Simulation summary

interfacial Si dangling bond (O₂Si back-bonds) at the Si(111)/SiO2 interface, 1.4 Å into the amorphous SiO2 from interface 1, total charge 0, reaction: Si• + HCl → Si-Cl + H by RPBE (remark: one path at one site in one model; not checked against measurements) → reaction energy from isolated reactants to isolated products 0.51 eV
near-interface Si dangling bond backed by three N, Si3N4 on GaN(1-100), 4.5 Å into the amorphous Si3N4 from interface 1, total charge 0, reaction: Si• + H2 → Si-H + H by RPBE (remark: one path at one site in one model; not checked against measurements) → reaction energy from isolated reactants to isolated products 1.02 eV